First-principles data

Within transition-state theory on HSE06-D3(BJ)//r2SCAN+rVV10, the reaction O-H* + SiMe3Cl → O-SiMe3* + HCl (first ligand exchange) on silanol-terminated SiO<sub>2</sub>(101) in the α-cristobalite structure, α<sub>OH</sub> = 4.9 OH/nm² (single silanols only) (1.63 nm² cell) (remark: r2SCAN+rVV10 missed its lab check on barriers) is found to have a log₁₀ of the first-order rate constant for reaction from the adsorbed state, in s⁻¹, at 300 °C of 2.0 and a log₁₀ of the first-order rate constant for reaction from the adsorbed state, in s⁻¹, at 400 °C of 3.4.

Within transition-state theory on r2SCAN+rVV10, the reaction AsH3(g) → AsH2* + H* (dissociative adsorption) at two bonded surface atoms (bare Si and bare Si) on otherwise H-covered Si(110) (1.25 nm² cell) (remark: this method missed its lab check on barriers) is found to have a log₁₀ of the first-order rate constant for reaction from the adsorbed state, in s⁻¹, at 1000 °C of 11.5.

The reaction Si2H6(g) → Si2H5* + H* (dissociative adsorption) at two neighbouring rebonded atoms at a step's foot (bare Ge and bare Ge) on otherwise hydrogen-covered silicon (001)-(2×1) surface with SB steps in the rebonded configuration (4.73 nm² cell) was studied in transition-state theory on HSE06-D3(BJ)//r2SCAN+rVV10 (remark: r2SCAN+rVV10 missed its lab check on barriers), where its log₁₀ of the first-order rate constant for reaction from the adsorbed state, in s⁻¹, at 1000 °C equals 11.5.